Computed values

Within PBEsol, spinel CoGa$_{2}$O$_{4}$ (remark: doubtful: it includes the strain energy of another functional's geometry) is found to have a heat of formation of -1.57 eV per atom.

Within rev-vdW-DF2, CdPbO$_{2}$ [P4mm] (1.5 GPa) (remark: doubtful) is found to have a harmonic mean of the directional hole effective masses of 0.647 mₑ.